Calculated properties

We ran DD-PBE0 on HSE06 geometries on Ba_Hf in monoclinic HfO₂ (charge -1, spin 1/2, about C1 symmetry, nucleus: O with 2 Hf at 2.00 to 2.06 Å, 1 O at 2.04 Å and 1 Ba at 2.45 Å, 2.04 Å from the atom with the most spin) (remark: this charge is never the stable one) and found that its ¹⁷O Fermi contact term is -62.3 MHz, its A_dip(¹⁷O) (A∥ = A_iso + 2A_dip) is -72.8 MHz, its ¹⁷O quadrupolar coupling constant CQ is -6.42 MHz and its atomic spin population (Voronoi partitioning) is 0.430 electrons.
We ran DFT-HSE06 on Pd_Zr in monoclinic ZrO₂ in P2₁/c (charge +2, spin 1, about C1 symmetry, nucleus: O with 3 Zr at 2.17 to 2.25 Å, 2.61 Å from the atom with the most spin) (remark: a lower, rearranged state exists) and found that its ¹⁷O Fermi contact term is -24.2 MHz, its A_dip(¹⁷O) (A∥ = A_iso + 2A_dip) is -61.7 MHz, its ¹⁷O quadrupolar coupling constant CQ is -13.6 MHz, its EFG asymmetry parameter η is 0.03, its atomic spin population (Voronoi partitioning) is 0.812 electrons and its integrated s spin density inside the atomic PAW sphere is 0.012 electrons.